Formula & Functional & Vertical offset of Cu above the highest atoms of the clean substrate [Å] & Shift of Cu from its lattice site [Å] & Minimum Cu–Rh interatomic distance [Å] & Bader charge on Cu [e] & Maximum displacement of the host atoms [Å] \\
\hline
Cu in place of one Rh atom in the top plane of the stepped Rh(211) surface & rev-vdW-DF2 & -0.02 & 0.02 & 2.59 & 0.13 & 0.03 \\